DFT results

Within r²SCAN+U, Cs2Ba2NpO6 (C2/m) is found to have a saturation magnetic polarisation Js of 0.045 T. PdCu4Si (C2/m) was studied in r2SCAN meta-GGA, where its G equals 41.8 GPa, its E-modulus equals 116 GPa, its Poisson ratio (ν) equals 0.39, its volumetric mass density equals 8.82 g cm⁻³, its hydrostatic bulk modulus equals 168 GPa and its universal anisotropy index (5G_V/GR + KV/KR − 6) equals 8.3. Within r²SCAN with spin–orbit coupling, BiAlO3 (P4mm) is found to have a SOC-induced valence-band spin splitting of 23 meV, a k-linear spin-splitting coefficient of the valence band of 0.48 eV Å, a conduction-electron spin splitting of 3 meV and a spin-splitting parameter α of the conduction band of 0.13 eV Å. Within r2SCAN meta-GGA, Cs2Tl3OsO6 (C2/m) is found to have a per-atom electron population of the occupied Cs(5p) states of 5.9, an EF-referenced center of mass of the occupied Cs 5p partial DOS of -8.88 eV, a per-atom electron population of the occupied Tl(6s) states of 1.7, an EF-referenced center of mass of the occupied Tl 6s partial DOS of -5.04 eV, a per-atom electron population of the occupied Tl(6p) states of 0.7 and an EF-referenced center of mass of the occupied Tl 6p partial DOS of -4.02 eV. Cu7Au3Al4 (C2/m) was studied in r2SCAN meta-GGA, where its imaginary dielectric function ε2 (interband only) at 0.5 eV equals 82, its imaginary dielectric function ε2 (interband only) at 0.75 eV equals 36, its imaginary dielectric function ε2 (interband only) at 1 eV equals 19, its imaginary dielectric function ε2 (interband only) at 1.25 eV equals 13, its imaginary dielectric function ε2 (interband only) at 1.5 eV equals 8.8 and its imaginary dielectric function ε2 (interband only) at 2 eV equals 9.0. Within r2SCAN meta-GGA, CsNi2S3 (P-3m1) is found to have a ⟨q_Bader⟩(Cs) of 0.81 e, a ⟨q_Bader⟩(Ni) of 0.58 e and a ⟨q_Bader⟩(S) of -0.65 e. C7H5KO5S (P-1) was studied in r²SCAN+rVV10, where its elastic modulus c44 equals 12.1 GPa, its elastic modulus c55 equals 13.7 GPa, its elastic modulus c66 equals 5.2 GPa, its elastic modulus c14 equals -3.6 GPa, its elastic modulus c15 equals -2.4 GPa and its elastic modulus c16 equals -1.1 GPa. Within r2SCAN meta-GGA, LaMg4Pd2 (P42/mnm) is found to have a main component Vzz of the EFG tensor at La of -1.81 ×10²¹ V/m², an asymmetry parameter η of the La EFG tensor of 0.41, a La quadrupolar coupling constant CQ (absolute value) of 9.03 MHz, a frequency of the uppermost La NQR line of 1.90 MHz, a main component Vzz of the EFG tensor at Mg of 1.37 ×10²¹ V/m² and an asymmetry parameter η of the Mg EFG tensor of 0.37.